First-principles data

| Compound | Space group | System | observed | Method | Remark | Result |
|---|---|---|---|---|---|---|
| In4SeS3 | P3m1 | - | - | PBE+D3(BJ) | - | formation energy -0.56 eV per atom |
| Be12V | I4/mmm | - | band gap 0 eV (a metal, no gap) | GGA-PBEsol | - | theoretical band gap 0.00 eV |
| cubic Ga₂LiPt | Fm3̄m, No. 225 | - | - | GGA-PBEsol | - | formation energy -0.64 eV per atom |
| hexagonal FeIn₂MnO₆ | P6̄m2, No. 187 | - | - | CHGNet 0.3.0 (machine-learned potential) | - | shear modulus (Hill average) 49.35 GPa; Young's modulus (Hill average) 132.2 GPa; elastic constant C11 201.2 GPa; elastic constant C12 122.9 GPa; elastic constant C13 99.49 GPa; elastic constant C33 196.3 GPa |
| rhombohedral BiGaGe₂Te₅ | R3m, No. 160 | - | - | PET-OMat-S (machine-learned potential) | doubtful: it includes the strain energy of another functional's geometry | formation energy -0.14 eV per atom |
| orthorhombic IrSi₂Tb | Immm, No. 71 | under uniaxial strain of -1% in the [100] direction | - | GGA-PBE | - | longest distance from Si to its first shell of neighbours 2.656 Å; mean transverse strain 0.296 % |
| Ta3W2C5 | I4/mmm | - | - | r²SCAN | - | density of states within about 0.2 eV of the Fermi level 0.320 states/eV per atom |
| Mo2Al3 | I4/mmm | - | - | LDA | - | theoretical band gap 0.00 eV |